Computed values

Task: estimate the r2SCAN meta-GGA result for the (20-21) face of LaGaTeO6 [No. 149] (remark: may be polar).
Answer: E_surf 1.28 J/m2